Calculated properties

ZnSbP (P4₁2₁2) / r2SCAN / elastic shear modulus 33 GPa / tensile modulus 83 GPa
Re(0001) on a ZnO(10−10) substrate / r²SCAN+rVV10 / interface distance d_int 1.41 Å
Y₃Al₅O₁₂(110) [Ia-3d] covered by InAs(110) [F-43m] / r²SCAN+rVV10 / minimum atom–atom distance between film and substrate 2.13 Å
I-42d CuGaS2(101) on P-4m2 Ga2AsP(100) [zincblende (110)] / r²SCAN+rVV10 / interfacial work of separation 0.761 J/m^2 / minimum atom–atom distance between film and substrate 2.15 Å / potential step due to the interface dipole 0.365 eV
Ag(111) [Fm-3m]/CaWO₄(101) [I4₁/a] interface / r²SCAN+rVV10 with HSE06 band edges (remark: this method failed a lab check: a barrier's change between two metals on one substrate) / ΦBn 2.18 eV / ΦBp 3.40 eV
MgₓZn₁₋ₓO (x = 0.125)/CdₓZn₁₋ₓO (x = 0.25), (10−10) orientation, at the in-plane lattice constant of Mg₀.₁₈₇₅Zn₀.₈₁₂₅O / HSE06 + spin-orbit coupling (remark: this method failed a lab check: barrier for holes) / valence band offset (Mg₀.₁₂₅Zn₀.₈₇₅O relative to Cd₀.₂₅Zn₀.₇₅O) -0.164 eV
LiF(100) [Fm-3m] covered by CaO(100) [Fm-3m] / r²SCAN+rVV10 / interfacial work of separation 0.499 J/m^2 / minimum atom–atom distance between film and substrate 2.01 Å / potential step due to the interface dipole -0.567 eV
Pd(111) [Fm-3m]/K₂Te(111) [Fm-3m] interface / r²SCAN+rVV10 with HSE06 band edges (remark: this method failed a lab check: a barrier's change between two metals on one substrate) / ΦBn 0.539 eV / ΦBp 2.24 eV
Ni₃C(01-12) [R-3c]/AlN(10-10) [P6₃mc] interface / r²SCAN+rVV10 with HSE06 band edges (remark: this method failed a lab check: a barrier's change between two metals on one substrate) / ΦBn 3.00 eV / ΦBp 2.64 eV
P-4m2 AlGaAs2(112) [zincblende (110)] on R-3m RbLaO2(10-14) / r²SCAN+rVV10 / interfacial work of separation 0.747 J/m^2 / minimum atom–atom distance between film and substrate 1.74 Å / potential step due to the interface dipole 2.14 eV
TmNi₂RuBe₂ (Cmmm) / r2SCAN (remark: the crystal is unstable) / energy released on reaction with solid magnesium 0.45 eV per Mg atom
Sb₂S₃(100) [Pnma] covered by Ti₂N(111) [P4₂/mnm] / r²SCAN+rVV10 / minimum atom–atom distance between film and substrate 2.29 Å / potential step due to the interface dipole -0.552 eV
P63/mmc Zr(0001) on Pm-3n V3Ge(111) / r²SCAN+rVV10 / interfacial work of separation 4.03 J/m^2 / minimum atom–atom distance between film and substrate 2.65 Å / contact potential difference (CPD) 0.137 eV
Ru3ZnGaAl (P4mm) / r2SCAN / heat of formation -0.31 eV atom⁻¹
Pm-3m NdCd(110) on P42/mnm ZnF2(110) / r²SCAN+rVV10 with HSE06 band edges (remark: this method failed a lab check: a barrier's change between two metals on one substrate; 4f levels left out) / ΦBn 1.09 eV / ΦBp 5.06 eV
NaI(100) [Fm-3m] deposited on CdZnTe₂(001) [P-4m2] [zincblende (100)] / r²SCAN+rVV10 with HSE06 band edges / valence band offset (NaI relative to CdZnTe₂) -1.82 eV / conduction band offset (NaI relative to CdZnTe₂) 1.12 eV
LaScO₃(100) [Pnma] deposited on LaRhO₃(001) [Pnma] / r²SCAN+rVV10 with HSE06 band edges / valence band offset (LaScO₃ relative to LaRhO₃) -1.58 eV / conduction band offset (LaScO₃ relative to LaRhO₃) 2.11 eV
Ta2N3F (P21), (20-1) surface / r2SCAN / surface formation energy 1.11 J/m^2
InAs/In₀.₀₆₂₅Al₀.₅Ga₀.₄₃₇₅As₀.₁₂₅Sb₀.₈₇₅, (001) orientation, at the in-plane lattice constant of InP / HSE06 + spin-orbit coupling / conduction band offset (In₀.₀₆₂₅Al₀.₅Ga₀.₄₃₇₅As₀.₁₂₅Sb₀.₈₇₅ relative to InAs) 1.11 eV / valence band offset (InAs relative to In₀.₀₆₂₅Al₀.₅Ga₀.₄₃₇₅As₀.₁₂₅Sb₀.₈₇₅) -0.433 eV / theoretical Eg(InAs) 0.319 eV / theoretical Eg(In₀.₀₆₂₅Al₀.₅Ga₀.₄₃₇₅As₀.₁₂₅Sb₀.₈₇₅) 0.995 eV
CuBS₂(101) [I-42d] covered by Bi₂Te₃(0001) [R-3m] / r²SCAN+rVV10 / interfacial work of separation 0.452 J/m^2 / minimum atom–atom distance between film and substrate 2.56 Å / potential step due to the interface dipole -0.196 eV
Fd-3m Pd13Te3(100) on Fmmm Rb2P3(011) / r²SCAN+rVV10 (remark: this method failed a lab check: work of separation) / interfacial work of separation 1.84 J/m^2
GaAs₁₋ₓSbₓ (x = 0.8125)/InₓAl₁₋ₓAs (x = 0.5625), (001) orientation, at the in-plane lattice constant of In₀.₃₇₅Ga₀.₆₂₅As / HSE06 + spin-orbit coupling / conduction band offset (In₀.₅₆₂₅Al₀.₄₃₇₅As relative to GaAs₀.₁₈₇₅Sb₀.₈₁₂₅) -0.324 eV / valence band offset (GaAs₀.₁₈₇₅Sb₀.₈₁₂₅ relative to In₀.₅₆₂₅Al₀.₄₃₇₅As) 0.965 eV / theoretical Eg(GaAs₀.₁₈₇₅Sb₀.₈₁₂₅) 0.679 eV / theoretical Eg(In₀.₅₆₂₅Al₀.₄₃₇₅As) 1.32 eV
Pd₂Si(10-10) [P-62m] covered by MnSb(10-11) [P6₃/mmc] / r²SCAN+rVV10 / minimum atom–atom distance between film and substrate 2.46 Å / contact potential difference (CPD) -1.02 eV
InSe(0001) [R3m] covered by PbI₂(0001) [P6₃mc] [4H polytype] / r²SCAN+rVV10 / interfacial work of separation 0.168 J/m^2 / minimum atom–atom distance between film and substrate 3.74 Å / potential step due to the interface dipole -0.0597 eV